[GGA-PBEsol] calcium iridium oxide Ca₄IrO₆ [R3̄c], Mg substituting for Ca (6-fold site), 1 of 16 replaced: energy of substitution = 0.8 eV
[GGA-PBEsol] In₃Ga₄PAs₆ [R3m], neutral vacancy on the As sublattice (site 6 of 6), 42-atom host supercell (remark: doubtful: it relaxed to a cell whose proportions differ from the given one's by over 8%): net spin magnetization integrated over the cell = 0.750 μB, maximum site-projected spin moment = 0.066 μB
[HSE] Ti3Ta2Nb2Ru7 [Pm], neutral Ti vacancy (site 3 of 3), 28-atom cell, from the pure elements (remark: doubtful: it includes the strain energy of another functional's geometry): formation energy E_f = 3.9 eV
[PBEsol+SOC] intermetallic CoPd₂ [Immm], (0 0 1) surface plane, t_film = 8.1 Å: total magnetic moment per atom = 0.9 μ_B/atom
[HSE] Sc3SeS2 [Immm], (001) surface, 5.6 Å film: DOS within ~0.2 eV of E_F = 0.628 states/eV per atom
[r²SCAN] Ti₈C₂N₃ [C2/m], (1 1 0) surface plane, t_film = 5.1 Å: surface energy = 2.6 J m-2
[MGGAC] intermetallic Ca₄PdIn [C2/c], (1 1 0) surface plane, t_film = 14.5 Å: work function Φ = 3.4 eV
[r²SCAN] strontium titanium oxide SrTi₃O₇ [P2₁/m]: calculated band gap = 2.8 eV
[optB88-vdW] intermetallic TaPd₃ [Pmmn], (0 0 1) surface plane, t_film = 9.7 Å: calculated band gap = 0.0 eV
[rVV10] tin mercury selenide SnHgSe₂ [R3m], 2D form, 3 monolayers (remark: doubtful): work function Φ = 4.5 eV
[SCAN] D022 VAl3 [I4/mmm], Fe substituting for V, 20% Fe: DOS within ~0.4 eV of E_F = 0.273 states/eV per atom, degree of spin polarisation around E_F = 4.10 %, net spin magnetization integrated over the cell = 2.083 μB, maximum site-projected spin moment = 2.356 μB
[GGA-PBEsol] MgPb4Se5 [C2/m], neutral Se vacancy (site 3 of 3), 30-atom cell (remark: doubtful): calculated widest band gap in the vicinity of the Fermi level = 0.247 eV
[PET-OMat-S (machine-learned potential)] intermetallic ReWCr₁₀ [P1̄]: mean atomic volume = 12 Å3/atom
[r2SCAN+SOC] intermetallic TiPd₂ [I4/mmm]: DOS within ~0.4 eV of E_F = 0.595 states/eV per atom
[LDA] Zn₂SnPbAs₂Sb₂ [C2]: formation enthalpy = 0.1 eV/atom
[rev-vdW-DF2] Nb₄MoCN₄ [P3m1], neutral vacancy on the Mo sublattice, 40-atom host supercell: DOS within ~0.4 eV of E_F = 0.304 states/eV per atom
[GGA-PBEsol] intermetallic MnFeAl [P4/nmm]: unit cell dimension a = 2.798 Å, unit cell dimension c = 8.730 Å, density = 6.692 g/cm³, mean nearest-neighbor separation = 2.394 Å, minimum atomic pair distance r_min = 2.331 Å
[PET-OMat-S (machine-learned potential)] intermetallic NbW₃Mo₂ [P4/mmm], neutral vacancy on the W sublattice (next to 4 Mo and 4 W), supercell size: 24 atoms, reference: pure elements: formation energy E_f = 3.9 eV
[vdW-DF2] intermetallic MnCo₈ [I4/mmm]: DOS within ~0.2 eV of E_F = 1.270 states/eV per atom, degree of spin polarisation around E_F = -43.84 %, maximum site-projected spin moment = 2.868 μB
[GGA-PBEsol] Rb₂TeO₄ (rubidium tellurate) [I4/mmm], F substituting for O (next to 2 Te), 1 of 20 replaced: energy of substitution = -1.1 eV
[MS-PBEl] Zr3Ni4Si4 [Immm], Ti substituting for Zr (12-fold site), 1 in 9: DOS within ~0.4 eV of E_F = 0.407 states/eV per atom
[v2-sregTM] Hf₃NbCN₂ [Imm2], (0 1 0) surface plane, t_film = 11.3 Å: DOS within ~0.2 eV of E_F = 0.478 states/eV per atom
[HISS+SOC] NaSrAs [F-43m], (110) surface, 15.1 Å film: ionization energy = 4.0 eV
[PET-OMat-S (machine-learned potential)] SnGe₃SeSTe₂ [Pm]: speed of sound (shear waves, polycrystal) = 1.814 km/s, Debye temperature from elastic constants = 195.7 K